Calculated properties

| Formula | Space group | System | Functional | Remark | Result |
|---|---|---|---|---|---|
| trigonal Ta3Cu2Al3 | P3m1 | (11-20) facet, 6.5 Å thick | DFT (PBEsol) | - | electron work function 4.42 eV |
| trigonal CoPdNi2 | P3m1 | (11-20) facet, 3.9 Å thick | PBEsol+DMFT | - | maximum long-time d-shell magnetic moment in the paramagnetic phase 1.792 Bohr magnetons; highest instantaneous on-site magnetic moment of the d electrons 1.949 Bohr magnetons |
| YPd2Si2 | - | film, in (100) orientation,, ca. 8 Å thick, outermost palladium exchanged for gold | DFT (PBEsol) | - | electron work function 4.49 eV |
| trigonal MgZn5S5Se | P3m1 | - | hybrid DFT (HSE06) | - | calculated widest gap in the density of states around E_F 2.796 eV; calculated energy of the lowest unoccupied state relative to the highest occupied state 2.796 eV |
| monoclinic Mo5S6Se4 | Cm | free-standing 2D crystal, 2-layer | HSE06+D3(BJ) | - | ionization energy 5.74 eV |
| LaPtGe2 | Cmcm | (001) surface, 8.8 Å film | HISS | - | electron work function 3.99 eV |
| tetragonal Ba2Sc2O5 | P4/mmm | yttrium incorporated on the barium sublattice (YBa) (8-fold site), 1 of 8 replaced | N12 | doubtful | total magnetization of the cell 0.185 Bohr magnetons; max. atomic spin moment m_s 0.007 Bohr magnetons |
| hexagonal titanium orthosilicate (TiSiO4) | P6_3mc | - | MACE-MPA-0 (machine-learned potential) | - | lowest optical phonon frequency at Γ (imaginary shown as negative) -65.37 cm^-1 |
| tetragonal CsIF | I4/mmm | (101) facet, 8.5 Å thick | DFT (PBEsol) | - | E_surf 0.13 J/m^2 |
| hexagonal Bi2Ge3O9 | P6_3/m | rhenium incorporated on the bismuth sublattice (ReBi), 1 of 4 replaced | DFT (r2SCAN) | - | total magnetization of the cell 2 Bohr magnetons |
| hexagonal Zr2Ru12Si7 | P-6 | neutral silicon vacancy defect (VSi) (3-fold site), 42-atom host supercell | DFT (r2SCAN) | - | mean outward displacement of first-shell atoms from the defect site -0.529 angstrom; displacement d_max of the most displaced host atom 0.532 angstrom |
| tetragonal Mg2AgGeTe4 | I-42m | neutral germanium vacancy defect (VGe), 32-atom host supercell | hybrid DFT (HSE06) | - | DOS within ~0.4 eV of E_F 0.036 states/eV per atom |
| PdAu3Al | C2/m | (001) surface, 18.4 Å film | hybrid DFT (HSE06) | - | calculated energy gap 0.00 eV |
| CaAl2Si2 | P63/mmc | As substituting for Si, 1 in 12 | r²SCAN+SOC | - | energy of substitution -1.05 eV |
| orthorhombic Cs2AgCuO4 | Amm2 | (010) facet, 7.8 Å thick | DFT (r2SCAN) | - | electron affinity (EA) 3.02 eV |
| monoclinic KNaTl2O2 | Cm | (010) facet, 5.3 Å thick | HISS | - | electron affinity (EA) 2.22 eV |